rock-salt SiC (Fm-3m) by DFT-PBE => D(E) averaged from about 0.2 eV below to about 0.2 eV above E_F 0.136 states/eV per atom